[r2SCAN meta-GGA] ZrO₂ with a largely disordered NiTl metal gate, with 4.5 interfacial O atoms per nm² (remark: a learned potential made the glass; this method failed its lab check): eWF = 4.758 eV
[r2SCAN+rVV10] BaTe(100) (Fm3̄m) covered by Fe(111) (Im3̄m) (remark: this method failed a lab check: work of separation): work of separation = 1.07 J m⁻²
[r2SCAN meta-GGA] HfO₂ with a Sc₃Pt metal gate (remark: a learned potential made the glass; this method failed a lab check: effective work function on HfO₂): eWF = 3.327 eV
[r2SCAN+rVV10] CdTe(110) (F4̄3m) covered by CdS(110) (F4̄3m): work of separation = 0.27 J m⁻², d_min (film–substrate) = 2.54 Å, interface dipole = 0.49 eV
[a dielectric-dependent hybrid+SOC] PbZrO3/BaSn0.25Ti0.75O3 on PbZrO3(001): valence-band offset (first layer minus the second layer) = 0.624 eV, computed bandgap of the first layer = 3.495 eV, computed bandgap of the second layer = 3.322 eV
[r2SCAN+rVV10 with HSE06 band edges] InAs(111)A (F4̄3m)/CaMg₂As₂(0001) (P3̄m1) interface: valence-band offset (film minus the substrate) = 0.04 eV, conduction-band offset (film minus the substrate) = -1.51 eV
[HSE06 hybrid DFT] S_Si at the TiSi(101)/Si(001) interface, 1.69 × 10¹⁴ atoms per square centimeter (remark: a nearly equal site gives another shift; a lone dopant may differ; an idealized interface; the same calculation in r2SCAN failed its lab check): relative energy when substituting for Si in the bulk-like region of Si (main interface site = 0) = 1.95 eV, substitutional impurity energy in the third atomic plane of silicon, referenced to the principal interface site = 0.99 eV, energy difference ΔE for Si-site substitution in the first TiSi atomic layer, measured from the main interface site = -0.02 eV, energy change on moving the impurity from the main interface site to the Si site in the second atomic layer of TiSi = 0.00 eV, relative energy (Si site in bulk-like TiSi vs. main interface site) = 0.38 eV
[r2SCAN with HSE06 band edges] Ni₂Si deposited on Si(001), with Sc segregation (remark: this method failed its lab check): Φ_Bn = 0.43 eV, Φ_Bp = 0.69 eV